Computed values

According to r2SCAN, an O atom (bonded to 2 In, 1 Ga and 1 Zn; to 2 In and 1 Ga without the defect; 3.28 Å from the defect) at an O vacancy (charge 0; the missing O was bonded to 2 In, 1 Ga and 1 Zn; nearest metals Zn at 1.5 Å, Ga at 1.7 Å, In at 2.2 Å, In at 2.7 Å and In at 3.2 Å) in amorphous In-Ga-Zn-O (In:Ga:Zn = 3:2:1) (remark: such values missed their lab check; a learned potential made the glass) has a ¹⁷O quadrupole coupling C_Q (eQV_zz/h) of 3.61 MHz and an EFG tensor asymmetry of 0.85.
According to LAK on r²SCAN geometries, an O atom (bonded to 1 In and 2 Ga; 1.75 Å from the defect) at an O vacancy (charge +2; the missing O was bonded to 3 Ga; nearest metals Ga at 1.6 Å, Ga at 2.4 Å, Ga at 3.1 Å, In at 3.3 Å and Ga at 3.6 Å) in amorphous indium gallium oxide with an atomic In:Ga ratio of 1:5 (remark: such values missed their lab check; a learned potential made the glass; includes a lasting rearrangement of the glass) has a ¹⁷O quadrupole coupling C_Q (eQV_zz/h) of 4.97 MHz.
According to LAK on r²SCAN geometries, an O atom (bonded to 3 In and 1 Zn at 1.98 to 2.30 Å) in amorphous indium zinc oxide with an atomic In:Zn ratio of 1:5 (quenched structure 4, no defects) (remark: such values missed their lab check; a learned potential made the glass) has a ¹⁷O quadrupole coupling C_Q (eQV_zz/h) of 3.14 MHz.
According to HSE06 on r²SCAN geometries, an O atom (bonded to 2 Ga and 1 Zn; 2.86 Å from the defect) at interstitial H (charge -1; as H on metal; nearest metals Ga at 1.6 Å, Zn at 1.8 Å, Ga at 2.8 Å, Ga at 2.9 Å and In at 3.1 Å) in amorphous In-Ga-Zn-O (In:Ga:Zn = 1:4:1) (remark: such values missed their lab check; a learned potential made the glass; usually not the lowest form at this charge; includes a lasting rearrangement of the glass) has a ¹⁷O quadrupole coupling C_Q (eQV_zz/h) of 4.50 MHz.
According to HSE06 on r²SCAN geometries, an O atom (bonded to 2 Ga and 1 Zn; 3.32 Å from the defect) at interstitial H (charge +1; as a hydroxyl; nearest metals Ga at 2.4 Å, Ga at 2.5 Å, Zn at 2.8 Å, Zn at 2.8 Å and Ga at 3.0 Å) in amorphous Ga-Zn oxide (Ga:Zn = 1:1) (remark: such values missed their lab check; a learned potential made the glass) has a ¹⁷O quadrupole coupling C_Q (eQV_zz/h) of 5.96 MHz.
According to LAK on r²SCAN geometries, an O atom (bonded to 4 In; 3.84 Å from the defect) at an O vacancy holding one H (charge +1; as H on metal; the missing O was bonded to 2 In and 2 Zn; nearest metals Zn at 1.9 Å, In at 2.0 Å, Zn at 2.3 Å, In at 2.4 Å and Ga at 3.4 Å) in InGaZnO4 quenched into the amorphous state at 3 K ps⁻¹ (remark: such values missed their lab check; a learned potential made the glass) has a ¹⁷O quadrupole coupling C_Q (eQV_zz/h) of 1.16 MHz.
At the r2SCAN level, an O atom (bonded to 1 In and 2 Ga; 3.98 Å from the defect) at an O vacancy holding two H (charge 0; as two H on metals; the missing O was bonded to 3 In and 1 Ga; nearest metals In at 2.1 Å, Ga at 2.2 Å, In at 2.3 Å, In at 2.4 Å and In at 3.3 Å) in amorphous In-Ga oxide (In:Ga = 3:1) (remark: such values missed their lab check; a learned potential made the glass) shows a ¹⁷O quadrupole coupling C_Q (eQV_zz/h) of 4.40 MHz and an EFG tensor asymmetry of 0.36.
At the HSE06 on r²SCAN geometries level, an O atom (bonded to 2 Ga and 1 Zn; 3.15 Å from the defect) at interstitial H (charge -1; as H on metal; nearest metals Ga at 1.6 Å, Zn at 1.8 Å, Zn at 3.0 Å, Ga at 3.4 Å and Ga at 3.4 Å) in amorphous gallium zinc oxide with an atomic Ga:Zn ratio of 2:1 (remark: such values missed their lab check; a learned potential made the glass; usually not the lowest form at this charge) shows a ¹⁷O quadrupole coupling C_Q (eQV_zz/h) of 3.98 MHz.
According to LAK on r²SCAN geometries, an O atom (of a hydroxyl; neighbours In at 2.19 Å (which has 5 O), In at 2.19 Å (6 O), In at 2.25 Å (5 O); H at 0.969 Å; 0.97 Å from the defect) at interstitial H (charge +1; as a hydroxyl; nearest metals In at 2.5 Å, In at 2.6 Å, In at 2.7 Å, Ga at 2.7 Å and Zn at 3.0 Å) in amorphous In-Ga-Zn-O (In:Ga:Zn = 5:1:6) (remark: such values missed their lab check; a learned potential made the glass) has a ¹⁷O quadrupole coupling C_Q (eQV_zz/h) of -6.15 MHz and an EFG tensor asymmetry of 0.37.
At the LAK on r²SCAN geometries level, an O atom (bonded to 2 In and 2 Zn at 2.00 to 2.20 Å) in amorphous In-Zn oxide (In:Zn = 1:1) (defect-free, quenched sample 6) (remark: such values missed their lab check; a learned potential made the glass) shows a ¹⁷O quadrupole coupling C_Q (eQV_zz/h) of 3.23 MHz.
According to LAK on r²SCAN geometries, an O atom (bonded to 4 In; 3.28 Å from the defect) at interstitial H (charge -1; as H on metal; nearest metals Ga at 1.6 Å, In at 2.9 Å, In at 3.1 Å, Zn at 3.2 Å and In at 3.3 Å) in amorphous In-Ga-Zn-O (In:Ga:Zn = 10:1:1) (remark: such values missed their lab check; a learned potential made the glass; the structure isn't a minimum in HSE06; usually not the lowest form at this charge) has a ¹⁷O quadrupole coupling C_Q (eQV_zz/h) of -2.55 MHz.
At the HSE06 on r²SCAN geometries level, an O atom (bonded to 3 In and 1 Zn; 2.71 Å from the defect) at an O vacancy holding one H (charge -1; as H on metal; the missing O was bonded to 2 In, 1 Ga and 1 Zn; nearest metals Zn at 2.0 Å, Ga at 2.1 Å, In at 2.3 Å, In at 2.5 Å and In at 3.2 Å) in amorphous In-Ga-Zn-O (In:Ga:Zn = 3:1:1) (remark: such values missed their lab check; a learned potential made the glass; it may ionize in a larger cell; metals trap two of the electrons, and in HSE06 such forms are almost never as stable as charge +1) shows a ¹⁷O quadrupole coupling C_Q (eQV_zz/h) of 3.16 MHz.